Simulation summary

germanium(IV) oxide (space group C2/m, monoclinic) by PBEsol → theoretical band gap 2.2 eV [experiment: GeO2 (rutile, P42/mnm): band gap = 4.6 eV]
La2Mn3ZnGe4 (space group P-4m2, tetragonal) by WC (remark: doubtful: it includes the strain energy of another functional's geometry) → ΔHf -0.5 eV per atom
Li3MoO3F3 (space group R3, rhombohedral) by PBEsol → theoretical direct gap Eg,dir 4.188 eV
Mg5SSeTe3 (space group R3m, rhombohedral), +2.4% uniaxial strain along [1-100] by MACE-MPA-0+D3(BJ) (machine-learned potential) → energy difference ΔE with respect to the unstrained lattice 2.260 meV per atom, longitudinal stress in uniaxial tension (+) or compression (−) 1.044 GPa
Ba3Mg6Pt3Ag2Au (space group Fmm2, orthorhombic), -1.5% biaxial strain in the (010) plane by PBEsol (remark: doubtful: the average over energy may be far from the value at the Fermi level itself, and can even change the other way) → D(E) averaged from about 0.4 eV below to about 0.4 eV above EF 0.434 states/eV per atom
Co7CuNi2 (space group P3m1, trigonal) by MACE-MPA-0 (machine-learned potential) → bulk modulus B 194 GPa
MgCdSe2 (space group P-6m2, hexagonal) by LDA → average volume per atom 25 A^3/atom
xenotime-type lutetium orthoarsenate by N12 → median photon energy hν for optical transitions 10.14 eV
PbGa2 (space group I4/mmm, tetragonal) by WC (remark: doubtful) → mean carrier speed at the Fermi energy 12.58 10⁵ m/s
KHgSe (space group C2/m, monoclinic) by r²SCAN → average volume per atom 31 A^3/atom
yttrium monotelluride (space group P63/mmc, hexagonal) by PET-OMAD-S (machine-learned potential) → ΔHf -1.4 eV per atom
Mg2Ga2O2Se3 (space group P-3m1) by PBEsol+D3(BJ) → average volume per atom 18 A^3/atom
Pt5PbP (space group P4/mmm, tetragonal), +2.4% biaxial strain in the (110) plane by PET-OMat-S (machine-learned potential) → average volume per atom 17 A^3/atom
Y2NiPdAs2 (space group Pmc21), +0.8% uniaxial strain along [010] by r²SCAN → maximum first-shell bond length around nickel 2.335 angstrom, mean ε_trans -0.323 %
Cu2Cd2SSe3 (space group Cmmm, orthorhombic) by PBEsol+D3(BJ) → D(E) averaged from about 0.2 eV below to about 0.2 eV above EF 0.508 states/eV per atom
L10 NbIr by AM05 → optical reflectivity at a wavelength of 589 nm 57.90 %, refractive index at 589 nm 4.680, extinction coefficient at 589 nm 3.493, refractive index at 193 nm 1.249, extinction coefficient at 193 nm 2.818
NiHgC6N6 (space group Fm-3m, cubic) by HSE06 → average volume per atom 22 A^3/atom
Ir2PtNi (space group Cmcm, orthorhombic) by r²SCAN → relative energy vs. the I-4m2 polymorph 92.25 meV per atom
Ba3Mg4La (space group P4/mmm, tetragonal) by PBEsol → average volume per atom 36 A^3/atom
CuAg (space group Pmma, orthorhombic) by r²SCAN → average volume per atom 14 A^3/atom
BaTiH4 (space group R-3m, rhombohedral) by MACE-MPA-0 (machine-learned potential) → bulk modulus B 40 GPa
Ti2Co3Al (space group R-3m, rhombohedral) by PBEsol → D(E) averaged from about 0.2 eV below to about 0.2 eV above EF 0.916 states/eV per atom, Voigt–Reuss–Hill shear modulus 101.0 GPa, Young's modulus (Voigt–Reuss–Hill average) 258.6 GPa, elastic constant C11 361.5 GPa, elastic constant C12 108.7 GPa, elastic constant C13 121.2 GPa
Fe4Pt3Pd (space group Pmmm) by v2-sregTM → magnetic moment 1.7 μB per atom
BaWO4 (space group I41/amd) by HSE06 → average volume per atom 19 A^3/atom